Pd13Sn2 [P-1] by PBEsol (remark: without LO-TO splitting) -> highest phonon wavenumber at q = 0 (without LO–TO splitting) 212 cm⁻¹
Pb5SnS5Se [P3m1, #156], silver substituting for tin, substitution level 1/4 by PBEsol (remark: doubtful) -> substitution energy 0.9 eV
LiCu3 [Pm-3m, #221] by SevenNet-l3i5 (machine-learned potential) -> average volume per atom 12 Å³/atom
La4Pt [I4/m, #87] by LDA -> mean density of states in a window of roughly ±0.4 eV centred on EF 1.404 states/eV per atom